Calculated properties

HSE06 on r2SCAN geometries predicts that an O atom (bonded to 1 In and 2 Ga; 2.62 Å from the defect) at interstitial H (charge -1; as H on metal; nearest metals In at 1.8 Å, In at 2.3 Å, Ga at 2.4 Å, Ga at 2.7 Å and Ga at 3.1 Å) in non-crystalline In–Ga–Zn oxide with [In]:[Ga]:[Zn] = 1:3:2 (remark: such values missed their lab check; a learned potential made the glass; usually not the lowest form at this charge; includes a lasting rearrangement of the glass) has a ¹⁷O QCC (C_Q) of -6.07 MHz.
RPBE//r2SCAN+rVV10 predicts that the reaction Ge-H* + ZrCp(NMe2)3 → Ge-Zr(C5H5)(NMe2)2* + HNMe2 (ligand exchange on a hydrogen-ended surface) on H-covered Ge(100)-(2×1) at 1 ML (one H per dimer atom) (1.28 nm² cell) (remark: not checked against measurements; a lower path may exist) has an activation energy from the adsorbed state of 0.32 eV, an E<sub>TS</sub> − E(separated reactants) of 0.95 eV, a reverse activation barrier measured from the adsorbed final state of 0.17 eV and an effective energy barrier including the desorption step (largest climb from any state to any later state) of 0.95 eV.
HSE gives La on Hf's site next to Ta on Hf's site in monoclinic HfO2 [P21/c] (charge +1, spin 1/2, about C1 symmetry, nucleus: O with 1 O at 2.09 Å and 4 Hf at 2.21 to 2.49 Å, 2.09 Å from the atom with the most spin) an atomic p spin population ρ<sub>p</sub> (PAW sphere) of 0.402 electrons.
BEEF-vdW on rev-vdW-DF2 geometries predicts that an ordered monolayer of the phosphonic acid C18H39O3P (R-PO(OH)2 → RPO3* + H2, R = octadecyl) on bare Al(111) (4.15 molecules per nm², 2 per cell) (remark: not checked against measurements) has a work function of the surface without the monolayer of 4.27 eV.
rev-vdW-DF2 gives the transition state of nitrogen in-diffusion at the silicon-terminated ZrSi<sub>2</sub>(021) surface (axes c < a < b, the most weakly bound atom of an adsorbed layer of 9.8 N atoms/nm² (6 per cell), with the others left on the surface, between its most stable site on the surface and that up to 2.58 Å deep) (remark: the layer reconstructs the surface, and other reconstructions may be lower) a N height above the topmost atoms of the clean surface of -0.74 angstrom, a distance between N and the closest Si atom of 1.73 angstrom, a distance between N and the closest Zr atom of 2.18 angstrom, a distance from N to its nearest N neighbor in the adlayer of 2.81 angstrom and a QTAIM charge of N of -1.98 e.
harmonic transition-state theory on r2SCAN+rVV10//rev-vdW-DF2 predicts that the reaction Ru(C6H6)(chd)* → Ru(C6H6)* + chd* on Al-terminated RuAl(100) precovered with 22.3 Ru per nm² (1.61 nm² cell, chd: 1,3-cyclohexadiene) (remark: the same calculation in rev-vdW-DF2 missed its lab check on clean surfaces' barriers; the surface itself rearranges; may include the slab's own magnetism; an adsorbate's ring lies on the surface, and has nearly left its metal; it may split as it lands; the search may have missed a lower arrangement of the layer; no saddle, and the path may rise further; may be too fast, as any rise to the separated fragments isn't counted) has a log10 of the forward rate constant in s⁻¹ at 200 °C of -5.4, a log10 of the forward rate constant in s⁻¹ at 300 °C of -2.1 and a log10 of the forward rate constant in s⁻¹ at 400 °C of 0.2.
r2SCAN+rVV10 gives the etch step (*O)3Si(CH3) + HF(g) + NH3(g) → (*O)3SiF + CH4(g) + NH3(g) (HF replacing CH3, with NH3 as the proton's relay) on α-SiO<sub>2</sub> (cristobalite) (101) with 4.9 surface Si-CH<sub>3</sub> moieties per nm² (1.63 nm² cell) a vacuum-referenced energy of the slab's highest occupied state after reaction and desorption of any volatile product of -7.53 eV, a vacuum-aligned lowest unoccupied level of the product slab, free of gaseous products of -0.75 eV and an outward dipole difference per cell, μ<sub>final</sub> − μ<sub>initial</sub>, between the surfaces after and before the step, with any gaseous product desorbed of -0.20 e Å.
r2SCAN+rVV10 predicts that Cl-substituted α-MoO<sub>3</sub>(010) (initially bare, 3.1 O replaced per nm², 2 Cl per replaced O) (1.29 nm² cell) (remark: a rebuilt layer, which a real surface needn't reach; the slab may be too thin) has a change in vacuum level on surface modification, aligned to the potential in the slab interior of -0.71 eV.
r2SCAN on HSE06 geometries gives Cr<sub>Hf</sub> in HZO [Pc] (polar orthorhombic phase, Hf and Zr in alternate (001) planes, charge -2, spin 2, about C1 symmetry, nucleus: O with 2 Zr at 1.95 to 2.05 Å and 1 Cr at 2.28 Å, 2.28 Å from the atom with the most spin) a ¹⁷O quadrupole coupling constant of 0.96 MHz and a Voronoi spin population of the atom of 0.052 electrons.
r2SCAN+rVV10 gives the reaction In-O + HF → In-F + H-O of one molecule with one In-O bond in amorphous InGaZnO<sub>4</sub> network (at one 2.1 Å bond picked for a low product, with the attacked In bonded to 5 O, and the leaving O to 2 In and 2 Zn at angles of 101°, 119° and 128° to the bond) (remark: a learned potential made the glass; the molecule falls apart with no barrier; the attacked bond doesn't fully break) a ZPE correction to the reaction energy (from the gas-phase molecule and pristine glass) of 0.12 eV.
HSE06 on r2SCAN geometries predicts that an H atom (of a hydroxyl; nearest O at 0.970 and 2.38 Å; its O has Ga at 1.87 Å (which has 4 O), In at 2.37 Å (6 O)) at interstitial H (charge -1; as a hydroxyl; nearest metals Ga at 2.4 Å, In at 2.7 Å, Ga at 3.0 Å, Ga at 3.3 Å and Ga at 3.4 Å) in non-crystalline In–Ga–Zn oxide with [In]:[Ga]:[Zn] = 1:4:1 (remark: such values missed their lab check, which had only other elements; a learned potential made the glass; metals trap two of the electrons, and in HSE06 such forms are almost never as stable as charge +1; includes a lasting rearrangement of the glass) has a nuclear quadrupole coupling constant C_Q of ²H of 0.288 MHz and an asymmetry η<sub>Q</sub> of the quadrupole coupling tensor of 0.07.
harmonic transition-state theory on RPBE//rev-vdW-DF2 gives SiH<sub>3</sub>CH<sub>3</sub>* dissociation to SiH<sub>2</sub>CH<sub>3</sub>* and H* on the Co/Si-terminated CoSi(100) surface at a preadsorbed CH<sub>2</sub>CHCH<sub>2</sub> coverage of 3.4 nm⁻² (1.17 nm² cell) (remark: the layer rearranges into a higher form than its reference, and a lower one may exist; the barrier may be too high, as the path starts above the reactants' lowest state; the reactant is unbound in this method, so this means little) a log10 of the forward rate constant in s⁻¹ at 200 °C of 10.9, a log10 of the forward rate constant in s⁻¹ at 300 °C of 11.3 and a log10 of the forward rate constant in s⁻¹ at 400 °C of 11.5.